Relaxed structures from a DFT study of interstitial H near the interface of amorphous HfO2 on amorphous In2O3

They can include metastable forms and reference structures, such as a clean host or a free molecule. Learned potentials proposed many of the starting structures, and made any amorphous part.

A periodic cell (HHf40In52O158, charge -1), relaxed in HSE06:
251
Lattice="11 0 0 0 11 0 0 0 26.2338" pbc="T T T"
O 10.871 9.503 0.028
Hf 5.532 5.536 0.348
O 9.508 7.183 0.316
Hf 7.705 8.135 0.255
O 5.787 9.481 0.286
O 10.982 4.538 0.382
O 1.029 0.863 0.579
In 1.764 5.686 0.632
O 3.84 6.485 0.55
In 9.822 0.236 0.673
O 7.727 0.842 0.751
O 2.7 3.684 0.993
O 2.756 9.729 1.111
In 5.72 0.368 1.415
In 0.739 2.906 1.415
In 4.253 8.332 1.423
O 3.776 1.312 1.619
O 6.45 7.178 1.634
O 8.634 9.339 1.703
O 9.867 1.982 1.942
In 10.709 8.332 1.925
In 7.921 2.914 2.058
O 5.593 4.63 2.112
O 1.496 7.256 2.082
In 2.097 0.182 2.465
O 6.123 2.034 2.652
In 4.213 3.107 2.697
O 0.988 4.762 2.86
O 8.307 4.827 2.85
O 0.218 10.155 3.038
O 5.617 10.227 3.232
O 1.319 1.976 3.284
In 6.591 5.948 3.435
O 4.192 7.629 3.401
In 7.459 9.264 3.37
In 10.148 5.349 3.602
In 2.358 6.508 3.796
O 10.086 7.453 3.779
In 10.244 1.568 3.984
O 3.499 4.571 4.131
O 8.23 2.193 4.161
O 7.226 7.605 4.462
O 2.635 10.625 4.516
In 6.305 1.018 4.619
O 4.327 2.086 4.645
In 1.623 3.636 4.616
O 10.492 3.515 4.841
In 4.198 9.124 4.889
O 7.919 10.579 4.874
In 0.765 9.627 5.01
O 2.216 8.103 5.293
O 6.4 5.061 5.402
O 1.324 5.625 5.53
O 9.185 5.503 5.621
O 10.677 0.506 5.675
In 8.225 3.637 5.668
In 8.974 7.528 5.674
In 4.776 3.778 5.824
O 5.056 10.739 6.109
In 3.215 0.917 6.152
O 6.617 2.433 6.267
O 1.812 2.557 6.387
O 10.341 8.951 6.436
In 8.957 10.584 6.642
O 4.613 8.013 6.668
In 10.792 4.911 6.874
In 2.63 6.787 6.973
O 4.151 5.277 7.181
In 5.98 6.416 7.161
O 7.58 7.968 7.176
O 9.654 3.142 7.433
In 0.321 1.601 7.505
O 4.182 2.414 7.476
O 1.861 10.937 7.622
In 5.982 1.481 8.017
In 5.755 9.398 7.988
O 7.376 10.863 7.977
O 1.536 5.028 8.102
O 10.018 6.413 8.156
O 10.093 0.132 8.376
O 7.307 5.236 8.543
O 1.635 7.731 8.508
In 0.399 9.371 8.539
In 2.933 3.643 8.579
O 4.667 0.044 8.962
In 8.253 7.191 9.039
O 5.878 7.587 9.073
O 1.451 2.193 9.327
In 8.758 3.515 9.354
O 6.849 2.569 9.495
In 2.631 0.406 9.622
In 0.574 6.142 9.551
O 9.629 8.841 9.645
In 8.593 10.785 9.98
O 4.119 4.273 10.086
O 10.458 4.416 10.085
In 6.112 4.502 10.126
O 6.755 9.822 10.415
O 1.359 9.979 10.42
O 9.361 1.744 10.667
In 5.277 0.16 11.11
In 0.33 2.827 11.104
O 8.007 7.227 11.127
In 5.616 7.955 11.134
H 4.195 9.637 11.201
O 3.547 1.312 11.29
O 7.859 4.2 11.341
O 3.543 7.255 11.299
O 0.544 7.059 11.382
O 1.784 4.429 11.663
O 5.789 5.877 11.722
In 9.759 8.216 11.711
In 2.083 8.581 11.776
In 3.707 5.296 11.923
O 8.99 10.171 12.091
O 6.709 0.886 12.381
In 8.15 2.431 12.367
O 0.924 1.521 12.732
In 7.726 5.816 12.69
In 0.287 5.404 12.823
O 10.245 3.63 12.898
In 2.977 2.292 13.056
O 4.467 3.682 13.139
O 5.872 8.662 13.174
O 0.208 9.006 13.204
O 9.576 6.751 13.33
In 10.511 10.967 13.251
In 7.304 10.144 13.423
O 3.064 9.018 13.569
O 9.219 1.499 13.968
O 7.147 3.363 14.088
O 4.074 6.043 14.212
O 1.636 3.807 14.297
O 3.639 0.987 14.579
Hf 0.094 2.601 14.604
O 6.894 5.921 14.581
O 0.874 6.364 14.588
Hf 4.494 8.063 14.697
Hf 5.435 4.316 14.789
In 2.215 10.407 14.821
O 8.796 9.202 14.861
Hf 10.483 7.865 14.95
O 0.477 0.501 15.108
O 6.929 0.333 15.194
Hf 2.467 5.455 15.503
Hf 7.934 2.226 15.593
O 9.657 3.625 15.631
O 1.089 8.795 15.725
O 6.105 8.331 15.852
O 3.635 3.847 15.956
O 3.832 9.747 16.064
Hf 4.915 0.613 16.18
O 9.332 6.524 16.247
O 5.913 2.603 16.256
O 3.284 7.194 16.287
Hf 7.211 6.849 16.414
O 9.147 0.937 16.603
O 0.886 2.41 16.611
Hf 8.175 10.15 16.61
O 5.737 5.386 16.678
O 10.158 9.733 17.213
Hf 9.408 4.725 17.275
O 1.735 5.051 17.348
Hf 0.076 0.703 17.439
Hf 2.255 8.536 17.358
O 8.021 3.263 17.461
O 6.225 10.665 17.468
O 3.696 1.183 17.631
Hf 2.56 3.097 17.631
O 7.948 8.387 17.737
O 1.642 10.444 17.831
Hf 6.23 4.017 17.982
O 0.66 7.491 18.148
O 7.673 5.639 18.23
O 4.397 3.46 18.558
O 10.61 4.436 18.784
Hf 9.979 8.611 18.887
O 8.376 10.44 18.891
O 1.507 1.646 18.977
O 10.091 1.524 19.081
Hf 6.532 9.674 19.144
O 3.187 9.018 19.187
Hf 2.935 0.141 19.371
Hf 1.203 5.811 19.355
O 5.849 7.818 19.375
O 2.123 3.88 19.619
O 3.133 6.257 19.589
O 4.961 10.724 19.932
O 9.024 7.199 19.953
Hf 0.244 2.91 20.133
O 6.144 4.464 20.076
Hf 7.145 6.389 20.226
O 10.49 9.911 20.303
Hf 8.926 0.599 20.47
Hf 4.094 3.655 20.52
Hf 4.013 7.659 20.515
O 7.202 1.793 20.649
O 0.464 7.442 20.629
O 3.674 1.694 20.803
O 7.144 10.221 21.112
O 0.291 4.909 21.168
O 1.945 10.72 21.221
O 8.427 5.124 21.319
O 9.598 2.466 21.366
O 5.474 6.655 21.516
Hf 5.627 0.764 21.567
Hf 0.85 9.083 21.767
Hf 7.436 3.489 21.866
Hf 9.893 6.528 21.857
O 1.103 2.459 21.993
O 3.2 4.7 21.974
O 7.793 7.572 22.049
O 2.771 8.051 22.051
O 5.371 2.854 22.16
O 9.304 0.106 22.415
O 10.005 8.507 22.671
Hf 2.487 1.065 22.816
O 4.258 10.927 22.759
Hf 8.028 9.542 22.913
Hf 1.323 4.442 23
O 6.447 4.787 23.213
O 0.677 6.459 23.166
Hf 10.237 1.763 23.301
Hf 6.446 6.809 23.399
O 8.213 2.754 23.531
O 6.774 0.307 23.558
Hf 4.423 4.394 23.629
O 6.136 8.834 23.663
O 0.831 0.572 23.815
O 3.008 2.811 23.822
O 9.264 6.249 23.942
O 1.139 9.012 23.856
O 10.764 3.635 23.985
O 4.537 6.438 23.987
Hf 2.592 7.296 24.033
O 2.498 5.211 24.48
Hf 5.013 10.302 24.576
Hf 10.453 7.862 24.723
O 8.557 8.989 24.826
O 3.142 0.454 24.888
O 3.485 8.927 24.928
O 9.386 1.112 25.049
Hf 7.449 1.737 25.128
In 9.409 4.68 25.309
O 6.875 6.56 25.428
O 4.97 3.912 25.529
O 5.486 1.137 25.613
O 1.234 7.294 25.611
Hf 1.76 10.133 25.556
In 3.557 2.262 25.894
O 7.87 3.548 26.184

A periodic cell (HHf40In52O158, net moment 1 μB), relaxed in HSE06:
251
Lattice="11 0 0 0 11 0 0 0 26.2338" pbc="T T T"
O 10.87 9.492 0.024
Hf 5.525 5.528 0.337
O 9.506 7.18 0.329
Hf 7.705 8.118 0.267
O 5.771 9.468 0.296
O 10.961 4.53 0.397
O 3.822 6.467 0.523
O 1.029 0.856 0.564
In 9.809 0.219 0.669
O 7.718 0.827 0.744
In 1.746 5.673 0.656
O 2.69 3.674 0.987
O 2.733 9.731 1.104
In 5.712 0.357 1.41
In 0.735 2.886 1.393
In 4.209 8.316 1.381
O 3.771 1.302 1.611
O 6.453 7.151 1.613
O 8.634 9.348 1.703
O 9.874 1.969 1.918
In 10.719 8.35 1.922
In 7.93 2.902 2.038
O 5.57 4.636 2.105
O 1.508 7.276 2.078
In 2.096 0.186 2.457
O 6.116 2.047 2.614
In 4.202 3.105 2.685
O 0.992 4.787 2.86
O 8.282 4.787 2.923
O 0.203 10.191 3.057
O 1.326 1.986 3.278
O 5.633 10.256 3.27
In 6.561 5.961 3.42
O 4.201 7.623 3.368
In 7.481 9.288 3.386
In 10.143 5.37 3.579
In 2.362 6.514 3.79
O 10.084 7.472 3.761
In 10.263 1.524 3.958
O 8.242 2.129 4.113
O 3.493 4.564 4.136
O 7.212 7.614 4.447
O 2.656 10.629 4.509
In 6.336 1.037 4.568
O 4.358 2.075 4.637
In 1.599 3.651 4.609
O 10.459 3.5 4.819
In 4.208 9.129 4.839
In 0.769 9.637 5.027
O 7.898 10.553 4.954
O 2.224 8.114 5.28
O 6.4 5.07 5.393
O 1.319 5.639 5.536
In 8.269 3.649 5.562
O 9.2 5.533 5.618
In 8.974 7.56 5.641
O 10.691 0.519 5.696
In 4.777 3.791 5.796
In 3.205 0.939 6.121
O 6.677 2.456 6.226
O 5.08 10.758 6.167
O 1.827 2.593 6.389
O 10.348 8.954 6.466
O 4.615 7.986 6.622
In 8.981 10.591 6.69
In 10.782 4.96 6.88
In 2.622 6.813 6.965
In 6.007 6.406 7.116
O 4.158 5.28 7.208
O 7.571 7.935 7.152
In 0.33 1.643 7.5
O 4.207 2.414 7.452
O 9.672 3.19 7.481
O 1.884 10.959 7.628
In 6.006 1.429 7.864
In 5.711 9.405 7.853
O 1.526 5.062 8.114
O 7.406 10.811 8.112
O 9.99 6.426 8.212
O 10.127 0.171 8.408
In 2.976 3.701 8.516
O 1.639 7.781 8.517
O 7.286 5.21 8.597
In 0.416 9.429 8.577
O 4.714 0.027 8.998
In 8.24 7.238 9.047
O 5.956 7.739 9.099
O 1.517 2.227 9.317
In 8.764 3.623 9.366
In 2.708 0.428 9.58
O 6.625 2.435 9.59
In 0.593 6.195 9.553
O 9.596 8.922 9.699
In 8.623 10.85 10.036
O 4.077 4.249 10.135
In 6.063 4.499 10.148
O 10.44 4.53 10.213
O 1.419 10.075 10.499
O 9.344 1.853 10.599
In 5.573 0.951 10.823
O 6.604 10.086 10.884
In 0.412 2.889 11.02
In 5.653 8.028 11.143
O 7.937 7.339 11.153
O 3.575 7.415 11.246
O 3.613 1.207 11.347
O 7.841 4.263 11.325
O 0.492 7.131 11.37
O 1.784 4.572 11.63
O 5.752 5.93 11.687
In 9.708 8.279 11.757
In 2.002 8.579 11.829
In 3.697 5.398 11.934
H 1.241 0.612 12.031
O 8.914 10.225 12.202
In 8.354 2.578 12.419
O 6.698 1.307 12.488
O 1.095 1.445 12.511
In 0.201 5.408 12.71
In 7.648 5.889 12.688
O 10.347 3.529 12.882
In 3.124 2.281 13.11
O 4.572 3.705 13.097
In 6.965 10.347 13.108
O 5.801 8.653 13.201
O 9.544 6.694 13.311
O 0.164 8.942 13.256
O 3.066 8.98 13.566
In 10.063 10.615 13.889
O 9.273 1.528 14.021
O 7.281 3.486 14.182
O 1.738 3.612 14.236
O 4.04 6.02 14.171
O 0.868 6.195 14.547
O 3.684 0.904 14.577
O 6.806 6.006 14.569
Hf 0.127 2.545 14.654
Hf 4.508 8.024 14.733
Hf 5.481 4.311 14.791
In 2.228 10.344 14.825
Hf 10.531 7.681 14.985
O 8.964 9.14 14.983
O 6.97 0.262 15.139
O 0.534 0.478 15.078
Hf 2.489 5.375 15.486
Hf 7.938 2.185 15.599
O 9.738 3.588 15.668
O 1.073 8.722 15.734
O 3.674 3.805 15.943
O 6.107 8.309 15.903
O 3.818 9.677 16.08
Hf 4.937 0.577 16.193
O 5.925 2.536 16.234
O 9.322 6.446 16.243
O 3.276 7.117 16.283
Hf 7.212 6.823 16.451
O 9.196 0.885 16.556
O 0.926 2.345 16.621
O 5.763 5.336 16.688
Hf 8.18 10.109 16.657
Hf 9.411 4.669 17.304
O 1.746 4.986 17.327
O 10.185 9.756 17.328
Hf 2.287 8.493 17.366
Hf 0.095 0.665 17.514
O 8.031 3.199 17.465
O 6.226 10.62 17.455
O 3.706 1.142 17.628
Hf 2.583 3.05 17.645
O 7.991 8.343 17.751
O 1.672 10.402 17.835
Hf 6.25 3.97 18.004
O 0.677 7.43 18.125
O 7.684 5.589 18.248
O 4.419 3.408 18.562
O 10.628 4.397 18.789
Hf 10.042 8.549 18.932
O 8.327 10.471 18.88
O 1.515 1.603 18.995
O 10.089 1.51 19.092
O 3.212 8.98 19.186
Hf 6.521 9.652 19.165
Hf 2.949 0.1 19.39
Hf 1.22 5.769 19.351
O 5.86 7.785 19.376
O 2.14 3.841 19.613
O 3.142 6.229 19.569
O 4.969 10.708 19.937
O 9.024 7.167 19.967
O 6.149 4.434 20.081
Hf 0.254 2.882 20.154
Hf 7.149 6.362 20.246
O 10.483 9.895 20.321
Hf 8.917 0.576 20.477
Hf 4.109 3.618 20.53
Hf 4.017 7.617 20.525
O 0.456 7.438 20.594
O 7.201 1.774 20.658
O 3.675 1.663 20.816
O 7.146 10.191 21.117
O 0.308 4.886 21.158
O 1.95 10.685 21.221
O 8.439 5.093 21.325
O 9.602 2.44 21.372
O 5.476 6.626 21.52
Hf 5.638 0.74 21.592
Hf 0.857 9.056 21.783
Hf 7.442 3.466 21.878
Hf 9.898 6.501 21.866
O 1.111 2.433 21.994
O 3.211 4.678 21.962
O 7.794 7.542 22.056
O 2.768 8.019 22.051
O 5.375 2.827 22.171
O 9.297 0.085 22.423
O 10.005 8.481 22.673
Hf 2.497 1.043 22.817
O 4.253 10.889 22.755
Hf 8.032 9.517 22.92
Hf 1.335 4.418 22.999
O 0.691 6.44 23.141
O 6.45 4.77 23.21
Hf 10.238 1.737 23.307
Hf 6.446 6.793 23.411
O 6.766 0.296 23.545
O 8.224 2.744 23.541
Hf 4.427 4.377 23.629
O 6.136 8.818 23.664
O 0.834 0.542 23.811
O 3.007 2.794 23.814
O 9.279 6.226 23.945
O 1.138 8.986 23.863
O 10.778 3.609 23.986
O 4.54 6.42 23.992
Hf 2.589 7.27 24.045
O 2.505 5.189 24.469
Hf 5.008 10.28 24.579
Hf 10.447 7.844 24.733
O 8.554 8.97 24.829
O 3.146 0.443 24.877
O 3.478 8.909 24.941
O 9.38 1.089 25.046
Hf 7.442 1.722 25.128
In 9.41 4.648 25.296
O 6.885 6.543 25.423
O 4.973 3.891 25.524
Hf 1.75 10.138 25.546
O 5.482 1.118 25.604
O 1.218 7.25 25.607
In 3.558 2.251 25.889
O 7.866 3.534 26.179

A periodic cell (Hf40In52O158), relaxed in r2SCAN:
250
Lattice="11 0 0 0 11 0 0 0 26.2338" pbc="T T T"
O 10.874 9.5 0
Hf 7.719 8.136 0.2
Hf 5.613 5.455 0.292
O 9.519 7.169 0.272
O 5.817 9.483 0.262
O 10.957 4.568 0.401
In 1.807 5.664 0.503
O 3.906 6.413 0.477
In 9.809 0.24 0.65
O 1.03 0.841 0.581
O 7.696 0.899 0.749
O 2.683 3.678 0.991
O 2.759 9.68 1.121
In 4.276 8.273 1.323
In 5.68 0.361 1.391
In 0.721 2.912 1.43
O 3.732 1.287 1.601
O 6.486 7.163 1.57
O 8.663 9.382 1.632
O 9.864 1.996 1.924
In 10.749 8.329 1.878
In 7.881 2.889 2.031
O 1.518 7.195 2.02
O 5.569 4.607 2.086
In 2.082 0.157 2.467
O 6.06 2.03 2.638
In 4.166 3.086 2.697
O 0.955 4.706 2.908
O 0.216 10.133 3.082
O 8.177 4.725 3.153
O 5.591 10.202 3.223
O 1.298 1.95 3.316
O 4.292 7.476 3.337
In 7.49 9.302 3.298
In 6.299 6.074 3.418
In 10.131 5.35 3.605
In 2.346 6.435 3.74
O 10.012 7.442 3.68
In 10.224 1.486 3.982
O 8.198 2.046 4.073
O 3.459 4.56 4.144
O 7.126 7.673 4.417
O 2.682 10.603 4.511
In 6.294 1.013 4.593
O 4.301 2.077 4.66
In 1.564 3.587 4.669
In 4.234 9.091 4.768
O 10.381 3.469 4.891
O 7.908 10.513 4.912
In 0.815 9.638 5.093
O 2.239 8.047 5.186
In 8.115 3.791 5.283
O 6.308 5.144 5.351
O 1.259 5.599 5.539
In 8.916 7.586 5.536
O 10.691 0.476 5.714
O 9.203 5.566 5.72
In 4.726 3.812 5.831
O 5.103 10.757 6.085
In 3.223 0.88 6.199
O 6.667 2.536 6.186
O 1.825 2.529 6.447
O 10.341 8.883 6.465
O 4.584 8.036 6.586
In 8.956 10.55 6.677
In 10.776 4.87 6.924
In 2.621 6.757 6.913
In 5.985 6.481 7.103
O 7.616 7.957 7.111
O 4.18 5.324 7.233
O 4.221 2.454 7.444
In 0.364 1.545 7.593
O 1.887 10.792 7.601
O 9.887 3.153 7.757
In 5.648 9.503 7.83
In 6.061 1.575 7.912
O 7.364 10.898 8.034
O 1.587 4.966 8.101
O 10.059 0.15 8.405
O 1.53 7.69 8.407
O 7.182 5.29 8.549
In 2.873 3.465 8.64
In 0.278 9.337 8.592
O 9.868 5.947 8.654
O 4.72 0.134 8.92
O 5.943 7.824 9.029
In 8.161 7.262 9.058
O 1.542 1.955 9.409
In 9.111 4.048 9.507
O 9.365 8.948 9.563
O 6.501 2.505 9.697
In 0.847 6.108 9.651
In 2.773 10.864 9.767
In 8.539 10.949 9.974
In 5.998 4.559 10.078
O 3.977 4.122 10.253
O 1.03 9.965 10.481
O 9.264 1.963 10.606
O 0.034 4.347 10.585
O 3.615 8.998 10.669
In 5.48 1.062 10.886
O 6.631 10.27 10.852
In 0.302 2.324 11.09
In 5.564 8.329 11.051
O 0.078 7.241 11.157
O 7.737 7.513 11.166
O 7.87 4.481 11.267
O 3.503 1.129 11.373
O 5.553 6.108 11.559
O 2.091 6.13 11.664
In 9.551 8.414 11.717
In 1.915 8.399 11.764
In 3.781 5.177 12.124
O 8.955 10.386 12.108
In 8.292 2.747 12.449
O 6.682 1.415 12.53
In 0.132 5.474 12.573
In 7.485 6.096 12.69
O 0.911 1.371 12.828
O 10.245 3.629 12.956
In 3.037 2.127 13.138
O 4.597 3.528 13.141
In 7.041 10.446 13.136
O 5.832 8.741 13.183
O 0.198 8.935 13.226
O 9.434 6.789 13.283
O 3.065 8.691 13.558
In 10.276 10.77 13.671
O 9.253 1.571 14.022
O 1.757 3.742 13.966
O 7.278 3.621 14.222
O 4.033 5.932 14.181
O 0.747 6.179 14.528
O 6.584 6.16 14.548
O 3.662 0.789 14.56
Hf 0.158 2.587 14.559
Hf 4.609 7.956 14.71
In 2.209 10.207 14.693
O 8.967 9.288 14.836
Hf 5.428 4.286 14.855
Hf 10.463 7.742 14.913
O 6.933 0.318 15.137
O 0.55 0.445 15.194
Hf 2.406 5.42 15.446
Hf 7.952 2.218 15.597
O 9.741 3.591 15.673
O 1.071 8.676 15.709
O 3.58 3.798 15.9
O 6.193 8.421 15.909
O 3.823 9.636 16.047
Hf 4.922 0.537 16.176
O 5.904 2.569 16.227
O 9.242 6.473 16.182
O 3.307 7.088 16.261
O 0.955 2.421 16.535
Hf 7.193 6.856 16.477
O 9.146 0.907 16.584
Hf 8.175 10.113 16.568
O 5.748 5.34 16.707
O 10.177 9.755 17.235
Hf 9.418 4.697 17.265
O 1.716 5.027 17.312
Hf 2.298 8.49 17.317
Hf 0.112 0.679 17.405
O 8.042 3.224 17.472
O 6.237 10.656 17.456
O 3.703 1.149 17.607
Hf 2.565 3.079 17.619
O 8.013 8.361 17.736
O 1.646 10.391 17.822
Hf 6.26 3.975 18.019
O 0.67 7.455 18.115
O 7.681 5.615 18.25
O 4.406 3.442 18.533
O 10.615 4.423 18.781
O 1.504 1.628 18.932
Hf 10.024 8.604 18.876
O 8.364 10.446 18.876
O 10.091 1.526 19.055
Hf 6.538 9.668 19.14
O 3.209 8.985 19.154
Hf 2.936 0.115 19.34
Hf 1.208 5.8 19.334
O 5.868 7.793 19.315
O 2.121 3.86 19.606
O 3.154 6.21 19.561
O 9.057 7.183 19.935
O 4.955 10.716 19.903
Hf 0.239 2.898 20.115
O 6.146 4.45 20.083
Hf 7.167 6.386 20.206
O 10.495 9.92 20.296
Hf 8.924 0.605 20.437
Hf 4.082 3.658 20.499
Hf 4.027 7.632 20.476
O 7.19 1.797 20.611
O 0.495 7.445 20.598
O 3.674 1.696 20.77
O 7.124 10.222 21.105
O 0.295 4.912 21.161
O 1.953 10.723 21.193
O 8.436 5.122 21.31
O 9.575 2.492 21.351
Hf 5.609 0.773 21.537
O 5.491 6.647 21.482
Hf 0.865 9.087 21.735
Hf 7.447 3.484 21.843
Hf 9.909 6.525 21.829
O 1.089 2.452 21.975
O 3.192 4.707 21.965
O 7.801 7.588 22.009
O 2.801 8.047 22.018
O 5.362 2.851 22.158
O 9.294 0.126 22.396
O 10.021 8.519 22.64
O 4.253 10.919 22.736
Hf 2.464 1.051 22.806
Hf 8.04 9.549 22.884
Hf 1.321 4.437 22.991
O 6.456 4.782 23.2
O 0.688 6.469 23.159
Hf 10.223 1.776 23.289
Hf 6.463 6.808 23.359
O 8.21 2.792 23.54
O 6.779 0.326 23.555
Hf 4.438 4.377 23.595
O 6.153 8.832 23.655
O 0.804 0.583 23.808
O 2.982 2.808 23.801
O 1.177 9.034 23.813
O 9.262 6.269 23.898
O 4.545 6.424 23.933
O 10.764 3.648 23.989
Hf 2.624 7.3 23.988
O 2.487 5.213 24.498
Hf 5.024 10.305 24.545
Hf 10.472 7.87 24.678
O 8.587 9.014 24.796
O 3.124 0.424 24.865
O 3.525 8.896 24.936
O 9.355 1.14 25.044
Hf 7.413 1.759 25.104
In 9.388 4.716 25.297
O 6.911 6.552 25.378
O 4.963 3.862 25.491
O 5.457 1.134 25.593
O 1.271 7.357 25.586
Hf 1.774 10.088 25.557
In 3.512 2.243 25.872
O 7.788 3.64 26.2
